Computed values

Mo3Mn3Ir3Si2Ge (Imm2, orthorhombic) / DFT-PBEsol / ΔE_mix vs. F-43m MoMnIrSi and F-43m MoMnIrGe 0.607 meV per atom / Poisson's ratio (Voigt–Reuss–Hill average) 0.317 / polycrystalline longitudinal sound velocity 5.790 km s⁻¹ / S-wave velocity of the polycrystalline material 2.996 km s⁻¹ / Debye temperature derived from elastic moduli 421.8 K